hydroxylated monoclinic HfO2(-111), with 2.3 terminal OH and 2.3 bridging OH per nm², surface Hf atom (bonded to 6 O, and to I of the adsorbate; 1.5 Å below the adsorbate-free surface's top heavy atom) beside reacted HI (split into I (on Hf) and H (on O)), coverage 0.76 per nm²
functional: r2SCAN ΔSCF on r2SCAN+rVV10 geometries
remark: its lab check passed, but had no case like this; its calibration, in a metal, may not carry over; other products may be lower; less sure for a transition metal in a compound
Hf 4f7/2 BE (vs. E_vac of the adsorbate-free surface, one-point calibration to experiment): 21.34 eV

(101) face of alpha-cristobalite SiO2 carrying 4.9 hydroxyls per square nanometre as single silanols, Hf atom (in Br2H2HfN; bonded to N and 2 Br, and to 2 O of the surface) of the adsorbed product of the step O-HfBr3* + NH3 → O-HfBr2(NH2)* + HBr (earlier: HfBr4 binds at O-H and loses Br as HBr), 0.61 nm⁻² coverage
functional: r2SCAN ΔSCF on r2SCAN+rVV10 geometries
remark: its lab check passed, but had no case like this; its calibration, in a metal, may not carry over; the product may have lower forms; less sure for a transition metal in a compound
Hf 4f7/2 BE (vs. E_vac of the adsorbate-free surface, one-point calibration to experiment): 22.89 eV